Calculated properties

According to HISS, interstitial H near the interface of amorphous SiO2 on amorphous InGaZnO4 (model 2) (0.4 Å into the amorphous SiO2 from interface 2, bonded to 1 O at charge +1, bonded to 1 Zn at charge -1) (remark: one site in one model; one charge is only metastable; its depth differs with its charge; the same calculation in HSE06 missed its lab check) has a thermodynamic transition level ε(+1/-1) relative to the valence band maximum of amorphous InGaZnO4 of 3.96 eV.